otherwise hydrogen-covered silicon (110) face, band of the umbrella of GeH3 bonded to Ge (one mode per cell) at the reacting site before the step GeH3* → GeH* + H2(g) (at two bonded surface atoms (Ge-GeH3 and Ge-H)), simulation cell of 1.3 nm² by rev-vdW-DF2 (remark: not checked against measurements) -> IR intensity per cell with the field normal to the surface 91 km/mol
ligand redistribution SiH(CH₃)₃(g) + Zn(C₂H₅)₂(g) → SiH(CH₂CH₃)(CH₃)₂(g) + Zn(C₂H₅)(CH₃)(g) by transition-state theory with Eckart tunneling on PW6B95-D3(BJ)//ωB97X-D3(BJ) (remark: not checked against measurements) -> log10(k_∞/cm³ molecule⁻¹ s⁻¹) at 100 °C -41.1, log10(k_∞/cm³ molecule⁻¹ s⁻¹) at 200 °C -35.7, log10(k_∞/cm³ molecule⁻¹ s⁻¹) at 300 °C -32.1, log10(k_∞/cm³ molecule⁻¹ s⁻¹) at 400 °C -29.6
single Cu atom on freestanding 1T-TiS₂ monolayer with two S vacancies at nearest sites on opposite faces by r2SCAN+rVV10 (remark: not checked against measurements; the empty opening is metastable; a trap on the path costs more to leave; assumes that the spin changes freely) -> ΔE‡ for passage through the sheet, relative to the landing site 0.70 eV
lone Cu adatom at a B-type step edge on the Cu(111) surface by transition-state theory on RPBE with r2SCAN+rVV10's prefactor (remark: the same calculation in r2SCAN+rVV10 missed its lab check on barriers; only a scale, as the barrier is under 3 kT) -> rate constant k(25 °C) per path for terrace hops 2.5e+11 s⁻¹, rate constant k(100 °C) per path for terrace hops 3.8e+11 s⁻¹, rate constant k(250 °C) per path for terrace hops 6.1e+11 s⁻¹, rate constant k(400 °C) per path for terrace hops 7.9e+11 s⁻¹
complex of MoO₂Cl with CH₃Cl produced in the gas-phase abstraction reaction between MoO₂Cl₂ and CH₃, 2S+1 = 2 by ωB97X-D3(BJ) -> Mo-Cl internuclear distance for the bond broken in going from reactants to products 2.47 angstrom, bond order (Mayer) of the Mo–Cl bond broken on going from reactants to products 0.47, r_C–Cl (bond formed during the reaction) 1.80 angstrom, Mayer bond order (MBO) of the C–Cl bond created during the reaction 0.89
a-HfO₂ with an OH site density of 6.7 sites/nm², reaction C6H13S* + H2O → HexSH + OH* at a full inhibitor layer of hexanethiol (bound by HexSH + OH* → C6H13S* + H2O; 4.2 per nm²), 1.19 nm² periodic slab, gas held at 10 Pa by transition-state theory on HSE06-D3(BJ)//r2SCAN+rVV10 (remark: r2SCAN+rVV10 missed its lab check on layers' densities and losses; one patch of a glass that a learned potential made; the loss may only thin the layer) -> log10 of the site-normalized net reaction rate in s⁻¹ at 150 °C, with competing channels neglected -3.6, log10 of the site-normalized net reaction rate in s⁻¹ at 250 °C, with competing channels neglected -2.6, log10 of the site-normalized net reaction rate in s⁻¹ at 350 °C, with competing channels neglected -1.9, log10 of the site-normalized net reaction rate in s⁻¹ at 450 °C, with competing channels neglected -1.4
alpha-GeSe, Cl incorporated on the Se sublattice by DD-RSH-CAM (remark: a charge may not be stable; a further charge may be stable; this method missed its lab check) -> highest thermodynamically stable charge state 1 e, lower end of the stable charge-state range -1 e
HfZrO₄ [Pc], Ti incorporated on the Hf sublattice, polar orthorhombic phase, Hf and Zr in alternate (001) planes, charge +2, spin 1, about C1 symmetry, nucleus: O with 1 Ti at 2.08 Å, 1 Hf at 2.14 Å, 1 O at 2.24 Å and 1 Zr at 2.34 Å, 2.59 Å from the atom with the most spin by r2SCAN on HSE06 geometries (remark: a lower, rearranged state exists; in a test radical the isotropic part was over 25% off the all-electron value) -> isotropic hyperfine interaction with the oxygen-17 nucleus -44.9 MHz, anisotropic ¹⁷O hyperfine coupling constant b (A∥ = a + 2b) -35.8 MHz